First-principles data

With GGA-PBE, we obtain for Al₅NiRh₄ [P4/m] a density of states within about 0.2 eV of the Fermi level of 0.409 states/eV per atom.
Calculations on F₃MgN₃Pt₃ [Pm] (-3% biaxial strain in the (001) plane, other dimensions held) with GGA-PBE yield a density of states within about 0.2 eV of the Fermi level of 0.318 states/eV per atom, an energy relative to the unstrained cell of 31.12 meV/atom and a mean in-plane stress, positive in tension of -12.08 GPa.